DFT results

CoLa2O6Sn (P21/c)
functional: r²SCAN+U
largest atomic moment: 2.62 μB
magnetisation: 0.00 T
lead of parallel spins over the best other order: -5 meV per magnetic atom

BGe7In7O28Sn (P1)
functional: r2SCAN meta-GGA
net moment: 0.00 μB/atom

MnMoO6Te (P21212)
functional: r²SCAN+U+rVV10
energy of formation: -1.74 eV/atom

orthorhombic Pt3Si
functional: r2SCAN meta-GGA
volume: 14.8 Å³/atom

O4Sn2Ti (P42/mbc)
functional: G0W0 from r²SCAN (with r²SCAN's spin-orbit coupling added)
computed least direct gap by G0W0 with spin-orbit coupling: 2.48 eV
computed excess of the least direct gap over the band gap by G0W0 with spin-orbit coupling: 0.03 eV

MgZn3O4 (Pmn21), (010) surface
functional: r2SCAN meta-GGA
ionization energy: 6.16 eV

Hf3InS6 (P-31m)
functional: r2SCAN meta-GGA
shear modulus: 19 GPa
Young's modulus: 47 GPa

Al2B4Mn3 (Immm)
functional: r2SCAN meta-GGA
largest atomic moment: 2.63 μB
magnetisation: 0.00 T
size of the spin polarisation at Fermi level: 0.00 %
lead of parallel spins over the best other order: -75.2 meV per magnetic atom

O6TlV3 (P21/m)
functional: r2SCAN meta-GGA
density: 5.05 g/cm³
energy above competing phases: 93 meV/atom
cohesive energy: 5.63 eV/atom

Mn15O48Si17 (P1)
functional: r²SCAN+U
shear modulus: 47 GPa
Young's modulus: 120 GPa

AlB2-type magnesium diboride, Zn at infinite dilution
functional: r2SCAN meta-GGA
heat of solution of Zn on Mg's site: 1.14 eV
heat of solution of Zn on Mg's site at saturation: 1.27 eV
change of volume by one atom of Zn on Mg's site: -1.7 Å³
binding energy of Zn on Mg's site with a vacancy: 0.09 eV

B4Cd2Ti3 (P-3m1)
functional: r2SCAN meta-GGA
mean surface energy of the equilibrium shape: 1.62 J/m²
share of the equilibrium shape on its main form of face: 48 %
flatness of the equilibrium shape: 2.3
elongation of the equilibrium shape: 1
sphericity of the equilibrium shape: 0.83
formation energy of a 5 nm particle: -0.576 eV per atom